First-principles data

[PET-OMat-S+D3(BJ) (machine-learned potential)] LiTiRuSb in F-43m: longitudinal speed of sound in a polycrystal = 5.636 km/s, transverse speed of sound in a polycrystal = 3.058 km/s, elastic Debye temperature = 414.2 K
[DFT (PBEsol)] Zr8CoNi3 in P422: longitudinal speed of sound in a polycrystal = 4.662 km/s, transverse speed of sound in a polycrystal = 1.848 km/s, elastic Debye temperature = 239.4 K
[DFT (PBEsol)] monoclinic ordered In0.8Al0.2Sb0.6P0.4 in Cm: longitudinal speed of sound in a polycrystal = 4.111 km/s, transverse speed of sound in a polycrystal = 2.245 km/s, elastic Debye temperature = 241.4 K
[DFT (PBEsol)] monoclinic AlCaGaLaSi2 in C2/m: longitudinal speed of sound in a polycrystal = 5.653 km/s, transverse speed of sound in a polycrystal = 3.458 km/s, elastic Debye temperature = 408.0 K
[DFT (PBEsol)] monoclinic BaBr2Ca2I4 in C2: longitudinal speed of sound in a polycrystal = 2.601 km/s, transverse speed of sound in a polycrystal = 1.205 km/s, elastic Debye temperature = 117.3 K
[HSE12] monoclinic HgIn2SeTe3 in Cm: longitudinal speed of sound in a polycrystal = 2.863 km/s, transverse speed of sound in a polycrystal = 1.602 km/s, elastic Debye temperature = 163.3 K
[PET-OMat-S (machine-learned potential)] cubic Co3S4V in P-43m: longitudinal speed of sound in a polycrystal = 3.984 km/s, transverse speed of sound in a polycrystal = 1.889 km/s, elastic Debye temperature = 242.6 K
[DFT (PBEsol)] orthorhombic PSeZn in Pmn21: longitudinal speed of sound in a polycrystal = 4.488 km/s, transverse speed of sound in a polycrystal = 2.279 km/s, elastic Debye temperature = 286.0 K
[DFT (PBEsol)] orthorhombic SiTiZr in Fmmm: longitudinal speed of sound in a polycrystal = 6.933 km/s, transverse speed of sound in a polycrystal = 4.178 km/s, elastic Debye temperature = 535.6 K
[DFT (PBEsol)] orthorhombic BeTe2Zn in Pmn21: longitudinal speed of sound in a polycrystal = 4.179 km/s, transverse speed of sound in a polycrystal = 2.370 km/s, elastic Debye temperature = 268.7 K
[DFT (PBEsol)] Pd in R-3m: longitudinal speed of sound in a polycrystal = 4.665 km/s, transverse speed of sound in a polycrystal = 1.899 km/s, elastic Debye temperature = 261.5 K; vs experiment: Pd (Fm-3m): longitudinal speed of sound 4372 m/s (polycrystal, 293 K), transverse speed of sound 1.932 km/s (polycrystal, 293 K); Pd (phase not stated): Debye temperature 274 K (calorimetric, from low-temperature heat capacity)
[DFT (PBEsol)] tetragonal Br3ClF4Rb2Sc2 in I4mm: longitudinal speed of sound in a polycrystal = 4.546 km/s, transverse speed of sound in a polycrystal = 2.537 km/s, elastic Debye temperature = 290.6 K
[DFT (PBEsol)] orthorhombic ordered ZrCu2Si1.5Ge0.5 in Amm2 (remark: doubtful: it relaxed to a cell whose proportions differ from the given one's by over 8%): longitudinal speed of sound in a polycrystal = 5.947 km/s, transverse speed of sound in a polycrystal = 3.142 km/s, elastic Debye temperature = 430.8 K
[DFT (PBEsol)] monoclinic CNRu2Ta2 in Pm: longitudinal speed of sound in a polycrystal = 5.009 km/s, transverse speed of sound in a polycrystal = 2.442 km/s, elastic Debye temperature = 354.4 K
[PET-OMat-S (machine-learned potential)] cubic MoPdZr2 in Fm-3m: longitudinal speed of sound in a polycrystal = 5.069 km/s, transverse speed of sound in a polycrystal = 2.541 km/s, elastic Debye temperature = 320.8 K
[DFT (PBEsol)] orthorhombic ordered SrRu2GeAs0.5P0.5 in Amm2: longitudinal speed of sound in a polycrystal = 4.897 km/s, transverse speed of sound in a polycrystal = 2.919 km/s, elastic Debye temperature = 365.5 K